Calculated properties

initially bare W(110), after adsorbing 7.1 S per nm² (0.85 nm² cell) was studied in r2SCAN+rVV10 (remark: from a provisional projection), where its average S–W ICOHP of added S bonded to 3 W equals -3.40 eV and its mean S-W bond order (ICOBI) for added S bonded to 3 W equals 0.55.